DFT results

Formula & Symmetry & Case & Theory & Remark & Result \\
\hline
cubic TiS2 & Fd-3m & holes & HSE06 + SOC & - & maximum S²σ/τ at 300 K for abs(S) ≥ 100 μV/K 4.9 ×10¹⁰ W/(m K² s); maximum S²σ/τ at 600 K for abs(S) ≥ 100 μV/K 26 ×10¹⁰ W/(m K² s) \\
SnLa$_2$O$_2$S$_3$ & Pnma, orthorhombic & electron transport & HSE06 + SOC & - & maximum S²σ/τ at 300 K for abs(S) ≥ 100 μV/K 2.7 ×10¹⁰ W/(m K² s) \\
SnCu$_4$P$_{10}$ & R3m, rhombohedral & O at the P position (O$_{P}$), 9b site (0.16, 0.84, 0.83) & hybrid DFT (HSE06) & further charges may be stable & (+1/−1) charge transition level above the VBM 0.99 eV; (+1/−1) charge transition level below the CBM 0.06 eV \\
K2TiF6 & P63mc & holes & HSE06 + SOC & The holes are so heavy that they may hop rather than move in bands, which the calculation assumes & thermoelectric power (TEP) at 300 K with doping of 1e+18 per cubic centimetre 831 uV/K; thermoelectric power (TEP) at 300 K with doping of 1e+19 per cubic centimetre 632 uV/K; thermoelectric power (TEP) at 300 K with doping of 1e+20 per cubic centimetre 434 uV/K; thermoelectric power (TEP) at 300 K with doping of 1e+21 per cubic centimetre 239 uV/K \\